Computed values

According to GFN1-xTB (tight binding), orthorhombic NbMo₃S₈ (Pmm2) (+4.5% axial strain in the [001] direction) (remark: doubtful: it relaxed to a cell whose proportions differ from the given one's by over 8%) has a DOS near E_F (about ±0.4 eV) of 0.322 states/eV per atom, a strain-induced change in total energy of 13.09 meV per atom and an axial stress under uniaxial loading (tensile positive) of 5.088 GPa.

At the rVV10 level, Ru3RhAl4 (Im-3m) (remark: doubtful) shows a DOS near E_F (about ±0.4 eV) of 0.671 states/eV per atom.

According to DFT-PBEsol, Mn5Si3-type Nb₅Si₃ (biaxial ε_∥ = -2%, (112̄0) plane) (remark: doubtful: the average over energy may be far from the value at the Fermi level itself, and can even change the other way) has a DOS near E_F (about ±0.4 eV) of 0.679 states/eV per atom.

According to WC, CuNi4FeS8 (F-43m) has a DOS near E_F (about ±0.4 eV) of 0.569 states/eV per atom.

At the DFT-PBEsol level, rhombohedral TaMo (R3̄m) shows a DOS near E_F (about ±0.4 eV) of 0.770 states/eV per atom and an energy relative to the ordered Cmmm structure of -18.86 meV per atom.

At the GFN1-xTB (tight binding) level, monoclinic NbW₃S₇Se (Pm) (+1% axial strain in the [100] direction) shows a DOS near E_F (about ±0.4 eV) of 0.327 states/eV per atom, a strain-induced change in total energy of 0.907 meV per atom and an axial stress under uniaxial loading (tensile positive) of 1.585 GPa.

At the DFT-r2SCAN level, tetragonal BaSrRuTiO₆ (I4̄m2) shows a DOS near E_F (about ±0.4 eV) of 0.208 states/eV per atom, a spin polarisation in the vicinity of the Fermi level of -96.24 % and a largest single-site spin moment (m_max) of 1.134 μ_B.

At the DFT-PBEsol level, orthorhombic SrHfBi₂Sb₂ (Aem2) (biaxial ε_∥ = +1.5%, (100) plane) shows a DOS near E_F (about ±0.4 eV) of 0.539 states/eV per atom and a direction-averaged in-plane stress σ_ip (positive for tension) of 1.548 GPa.

According to r²SCAN+rVV10, orthorhombic NbTiReWS₈ (Pmm2) has a DOS near E_F (about ±0.4 eV) of 0.438 states/eV per atom.

At the PBE+D3(BJ)-ATM+SOC level, HfZrTaN3 (P3m1) shows a DOS near E_F (about ±0.4 eV) of 0.358 states/eV per atom.

According to DFT-r2SCAN, Pt2Ni6GeSi7 (Pm) (at 5 GPa) has a DOS near E_F (about ±0.4 eV) of 0.267 states/eV per atom.

According to DFT-r2SCAN, trigonal HfZrN₂ (P3m1) has a DOS near E_F (about ±0.4 eV) of 0.247 states/eV per atom.